DFT results

| Formula | Space group | Case | Functional | Remark | Result | expt. |
|---|---|---|---|---|---|---|
| orthorhombic intermetallic Co2Ag3Ni3 | Amm2, orthorhombic | - | PBEsol+DMFT | - | largest lasting magnetic moment of any d shell in the paramagnetic regime 1.247 μ_B; max. instantaneous d moment 1.728 μ_B; quasiparticle mass enhancement 3.099 | - |
| rhombohedral intermetallic WAl5 | R32, rhombohedral | ε_biax = +1% in the (10-10) plane | r²SCAN | - | c-axis lattice parameter 13.26 Å; mass per unit volume 5.752 g/cm3; mean distance to the closest neighbouring atom 2.729 Å; shortest W–neighbor distance in the first coordination shell 2.734 Å; maximum first-shell bond length around tungsten 2.846 Å; lattice strain perpendicular to the (10-10) planes -0.559 % | unstrained WAl5 (δ, hexagonal, P63): density = 5.71 g/cm³ (X-ray) |
| orthorhombic In3BAs4 | Imm2, orthorhombic | - | PET-MAD-S 1.6 (machine-learned potential) | - | formation energy per atom 0.11 eV atom⁻¹ | - |
| monoclinic aluminum tungsten oxide (Al2W2O7) | C2/m, monoclinic | external pressure of 10 GPa | GGA-PBEsol | - | V/N 10.2 Å³/atom | - |
| cubic cesium rhodium fluoride (Cs3RhF6) | Fm-3m, cubic | - | GGA-PBEsol | doubtful | electron band mass 1.50 mₑ | - |
| tetragonal MgB2O4 (magnesium metaborate) | I4/m, tetragonal | - | GGA-PBEsol | - | lowest zone-center optical phonon frequency (negative if imaginary) 124.2 cm^-1; average high-frequency dielectric constant 2.724; n∞ (orientational average) 1.651; birefringence Δn (ne − no) 0.096 | MgB2O4 (phase not stated): refractive index = 1.66 (at 589 nm, greatest principal value) |
| tetragonal intermetallic Ta5VCr2 | I4/mmm, tetragonal | - | r2SCAN-L | - | D(E) averaged from about 0.2 eV below to about 0.2 eV above EF 1.356 states/eV per atom | - |
| orthorhombic intermetallic NbMo3 | Immm, orthorhombic | - | GGA-PBEsol | - | Debye temperature from elastic wave velocities 445.3 K | - |
| rock-salt vanadium nitride | - | at the lattice parameters of TiN | GGA-PBEsol | - | mean distance to the closest neighbouring atom 2.103 Å; average V-site bond length (6 nearest neighbors) 2.103 Å | - |
| CdHg3MgTe5 | R3m | at 3 GPa | HSE | - | computed lowest direct band-gap energy E_dir 0.721 eV | - |
| RuAgCo2Al4 | I4/mmm | - | PET-OMat-S (machine-learned potential) | - | formation energy per atom -0.46 eV atom⁻¹ | - |
| tetragonal copper silver antimonide (Cu2AgSb) | P4/mmm, tetragonal | - | r²SCAN | - | mass per unit volume 9.196 g/cm3; mean distance to the closest neighbouring atom 2.800 Å; cell parameter a 4.123 Å; c-axis lattice parameter 3.789 Å; average Cu-site bond length (8 nearest neighbors) 2.800 Å | - |